Simulation summary

compound, system, functional, remark, IR intensity per cell with the field normal to the surface [km/mol]
"SiO2(101) (α-cristobalite, 4.9 single silanols/nm²)", "band of the Hf-O stretch of O bonded to C and Hf (mixed with the bend of OH bonded to Hf and Si; one mode per cell) at the reacting site after the step O-HfCl3* + MeOH → O-HfCl2(OMe)* + HCl (earlier: HfCl4 binds at O-H and loses Cl as HCl), supercell cross-section 1.6 nm²", rev-vdW-DF2, "not checked against measurements; the product may have lower forms; less sure, as it couples to atoms that were held", 1.6